Calculated properties

Calculations on In3GaTe2Se2 (space group P3m1) with PBE+D3(BJ) yield a unit cell dimension a of 4.123 Å and a c of 16.73 Å. With r²SCAN, we obtain for a (001)-oriented rock-salt VC surface (10.3 Å film) a specific surface energy of 1.38 J m-2. Measurements on VC (Fm-3m) find a mean surface energy of 1.35 J/m². Calculations on a (11-20)-oriented TaNbC surface (space group P3m1) (6.2 Å film) with PBEsol yield an electron work function of 3.56 eV. Calculations on a (111)-oriented α-Sn surface (15.1 Å film, hydrogen-capped) with optB88-vdW yield a calculated electronic band gap of 0.00 eV. Experiment gives bulk Sn (α, Fd-3m) a band gap of 0.0 eV (0 K). With r²SCAN, we obtain for neutral Ni on the Ir site in Ni3IrGe2Si2 (space group I4mm) (32-atom cell) a density of states within about 0.4 eV of the Fermi energy of 0.210 states/eV per atom. Calculations on a (110)-oriented c-BN surface (9.0 Å film) with HSE06@PBE yield an ionization energy of 7.58 eV. Calculations on a (110)-oriented Heusler MnNi2Ge surface (6.1 Å film) with PBEsol yield a specific surface energy of 1.61 J m-2. With EAM (force field), we obtain for TaW (space group Pm-3m) a V/N of 16.8 Å³ per atom. With PBEsol, we obtain for a sheet of Sn4S5TeSe2 (remark: doubtful) an electron work function of 5.40 eV. Calculations on a (111)-oriented W surface (3.6 Å film) with PBE yield an electron work function of 4.16 eV. As measured, it has a work function of 4.3 eV (single crystal, (111) face, thermionic emission). Calculations on CaMn2Pb2 (space group I4/mmm) with PET-OMat-S (machine-learned potential) (remark: not the ground state) yield a V/N of 25.3 Å³ per atom. Calculations on the (001) surface of Ca2VN3 (space group C2/c) (11.5 Å film) with PBE (remark: doubtful: it includes the strain energy of another functional's geometry) yield a specific surface energy of 1.08 J m-2. Calculations on a (010)-oriented Fe5Ni surface (space group Cmmm) (5.9 Å film) with PBEsol yield a specific surface energy of 2.75 J m-2. With SevenNet-0 (machine-learned potential), we obtain for GeTe (space group P63/mmc) a ΔE_f of -0.07 eV atom⁻¹. In the lab, GeTe (R3m) shows a formation enthalpy of -7.8 kcal/mol (298 K). Calculations on a (001)-oriented Al2Ge2O7 surface (space group C2/c) (13.7 Å film) with SevenNet-0 (machine-learned potential) yield a specific surface energy of 1.12 J m-2. With PET-MAD-S 1.6 (machine-learned potential), we obtain for Hf2TiN3 (space group P-3m1) a V/N of 11.0 Å³ per atom.